dried a-SiO$_2$ with strained, exposed Si atoms and 1.4 free OH groups per nm², O atom (bonded to H and C, and to Si of the surface) of intact adsorbed EtOH, coverage 0.69 per nm² | r2SCAN ΔSCF on r2SCAN+rVV10 geometries (remark: not checked against measurements; one small patch, and a learned potential made the glass; the surface is metastable, as it has a lower form) | core-level O 1s binding-energy shift (relative to O bonded to H and C in gaseous EtOH) 2.43 eV | initial-state part of the O 1s shift (relative to O bonded to H and C in gaseous EtOH) 3.70 eV | final-state (screening) part of the O 1s shift (relative to O bonded to H and C in gaseous EtOH) -1.27 eV
amorphous InGaZnO$_4$ generated with a cooling rate of 3 K/ps, O atom (neighbours Ga at 1.87 Å (which has 5 O), In at 2.10 Å (5 O), In at 2.12 Å (4 O); 2.5 Å from the defect) at an O vacancy holding two H (charge 0; as two H on metals; the missing O was bonded to 3 In and 1 Zn; nearest metals Zn at 1.9 Å, In at 2.2 Å, In at 2.2 Å, In at 2.3 Å and Ga at 3.1 Å) | HSE06 ΔSCF on r2SCAN geometries (remark: not checked against measurements; a learned potential made the glass) | core-level O 1s binding-energy shift (relative to its element's mean in the defect-free film) -0.21 eV
bilayer of a-HfO$_2$ on top of a-SiO$_2$, O atom (bonded to 1 H at 0.97 Å, 1 Si at 1.71 Å and 1 Hf at 2.21 Å; bonded to the added H; 0.9 Å into the amorphous SiO2 from the interface) at interstitial H (charge +1; 1.7 Å into the amorphous SiO2 from the interface) in a stack | r2SCAN ΔSCF on HSE06 geometries (remark: atoms' shifts narrowly missed their lab check; one small model of the interface) | core-level O 1s binding-energy shift (relative to the same atom without the defect) 3.34 eV
SiO$_2$-covered Si(001) (model #2), O atom (bonded to 2 Si at 1.62 to 1.64 Å with an angle of 145°; 4.3 Å from the defect's centre; 0.9 Å into the amorphous SiO2 from the interface) at an O vacancy (charge 0; 0.9 Å into the Si from the interface) in a stack | PBEsol ΔSCF on HSE06 geometries (remark: atoms' shifts narrowly missed their lab check; one small model of the interface) | core-level O 1s binding-energy shift (relative to the same atom without the defect) 0.03 eV | initial-state part of the O 1s shift (relative to the same atom without the defect) 0.03 eV | final-state (screening) part of the O 1s shift (relative to the same atom without the defect) 0.00 eV